Ba3Mn4Zn4As4Te5 (P-4m2, tetragonal) was studied in r2SCAN+rVV10, where its ΔEf equals -0.90 eV atom⁻¹.
Within r²SCAN, ZrSi2N4 (Pbca, orthorhombic) is found to have a ΔEf of -1.41 eV atom⁻¹.
Within r2SCAN+U+rVV10, Rb7Mn2I11 (Cc, monoclinic) is found to have a ΔEf of -1.43 eV atom⁻¹.
Y2NiO5 (C2/m, monoclinic) was studied in r2SCAN+U, where its ΔEf equals -2.77 eV atom⁻¹.